Computed values

| Compound | Space group | System | Functional | Result |
|---|---|---|---|---|
| PbReO4 | Cmcm | - | r2SCAN | compression modulus 120 GPa |
| cubic ordered K0.5Li0.5Ba0.5Sr0.5H3 | F-43m, no. 216 | - | DD-RSH-CAM with spin-orbit coupling | calculated DD-RSH-CAM Eg(min. direct) − Eg(fundamental) 0.41 eV |
| Y7ScO12 | C2/c | (21-1) surface | r2SCAN | γ_surf 1.0 J m-2 |
| hexagonal Pt6Pd7Hf2 | P63/mcm, no. 193 | - | r2SCAN | compression modulus 216 GPa |